Computed values

PSeCl (space group P3m1)
functional: r2SCAN+D4
E_form: -0.2 eV per atom